First-principles data

Task: estimate the RPBE ΔSCF on r2SCAN+rVV10 geometries result for an O atom (bonded to N, and to Cu of the surface) of intact adsorbed N2O on bare (100)-oriented copper surface (coverage = 0.99/nm2) (remark: at best metastable, as a reacted form is lower).
Answer: E<sub>B</sub>(O 1s) (E<sub>F</sub> = 0, calibrated to one experimental line) 530.21 eV

Task: estimate the PBEsol ΔSCF on r2SCAN+rVV10 geometries result for an O atom (in C4H13N2OV; bonded to H and V; accepting 2 H bonds from O) of the adsorbed product of the step O-V(NMe2)3* + H2O → O-V(NMe2)2(OH)* + HNMe2 (earlier: V(NMe2)4 binds at O-H and loses NMe2 as HNMe2) on (101) face of alpha-cristobalite SiO<sub>2</sub> carrying 4.9 hydroxyls per square nanometre as single silanols (coverage = 0.61/nm2) (remark: its lab check passed, but had no case like this; the product may have lower forms).
Answer: BE(O 1s) relative to E<sub>vac</sub> of the surface prior to adsorption (single-line experimental calibration) 537.85 eV and binding energy offset of the oxygen 1s photoemission peak from the substrate's own peak -0.09 eV